With HLE16, we obtain for Ca3Sc4O9 (space group R3) an electron effective mass of 2.25 m0.